Calculated properties

Compound & Case & Functional & Remark & ¹¹⁵In isotropic hyperfine constant [MHz] & Axial hyperfine parameter b for indium-115 (with A∥ = a + 2b) [MHz] \\
\hline
c-In$_{2}$O$_{3}$ & Ti$_{\mathrm{In}}$–N$_{\mathrm{O}}$ complex, charge +1, spin 1/2, on the In site with 6 O at a mean 2.19 Å, about C1 symmetry, nucleus: In with 5 O at 2.14 to 2.22 Å and 1 N at 2.21 Å, 2.21 Å from the atom with the most spin & DD-PBE0 on HSE06 geometries & this charge is never the stable one; the isotropic part lacks core polarization & -149 & -1.41 \\